Calculated properties

Calculations on Os2PO5 (space group #141) (-1% [001] uniaxial strain) with DFT-PBEsol (remark: doubtful) yield a ΔE vs. the undeformed cell of 0.523 meV per atom.
Calculations on Pt3S2Se2Te2 (space group #156) (uniaxially strained by +3% along [11-20], zero transverse strain) with r2SCAN+rVV10 yield a ΔE vs. the undeformed cell of 9.712 meV per atom and a uniaxial normal stress (compression negative) of 4.776 GPa.
With AM05, we obtain for MnCuNi2Al4 (space group P4/mmm) a DOS near EF (about ±0.2 eV) of 0.429 states/eV per atom, a DOS spin polarization near EF of -7.16 % and a largest single-site spin moment (m_max) of 2.261 μ_B.
Calculations on Mn3NiAl4 (space group #12) with DFT-r2SCAN yield a formation enthalpy of -0.38 eV/atom.
With DFT (LDA), we obtain for Sn2HgZnS4 (space group #8) (remark: doubtful: it includes the strain energy of another functional's geometry) a formation enthalpy of -0.53 eV/atom.
Calculations on AlGa3Sn4O14 (space group P1) with DFT-r2SCAN yield a calculated minimum direct band gap of 2.265 eV.
Calculations on Ba2Li6In (space group #164) (uniaxially strained by +3% along [0001], zero transverse strain) with HISS (remark: doubtful: the k-mesh, or the interpolation on it, may be too coarse) yield a DOS near EF (about ±0.2 eV) of 0.412 states/eV per atom, a ΔE vs. the undeformed cell of 1.457 meV per atom and a uniaxial normal stress (compression negative) of 0.636 GPa.
With DFT-r2SCAN, we obtain for Y4HfRh5 (space group #123) a unit-cell edge length a of 3.337 Å, a unit-cell parameter c of 17.40 Å, a mass density of 8.984 g/cm3 and an average nearest-neighbor distance of 2.887 Å.
With r2SCAN+rVV10, we obtain for orthorhombic GeS (+1.8% shear, axes [010] and [001]) (remark: doubtful) an average electron effective mass of 0.29 m_e.
With DFT-HSE06, we obtain for Mn3N2 (space group #139) (biaxial ε∥ = +2%, (001) plane) (remark: not the ground state) a calculated band-gap energy of 0.00 eV.
With DFT-HSE06, we obtain for Pt5Ni (space group #123) (↑↓↑↓ spin stacking of (110) planes) a DOS near EF (about ±0.4 eV) of 0.792 states/eV per atom and a largest single-site spin moment (m_max) of 1.327 μ_B.
Calculations on Pb3Y2MoO9 (space group P-3m1) with DFT-r2SCAN yield a calculated minimum direct band gap of 2.502 eV.